{"formula": "Sn-doped Σ9 (221)[1-10] symmetric tilt grain boundary of fcc Au", "case": "one solute atom per 0.77 nm²", "xc": "r2SCAN", "remark": "this method missed its lab check", "solute segregation energy to the lowest-energy site from a substitutional site in bulk Au (negative if bound) [eV]": -0.35}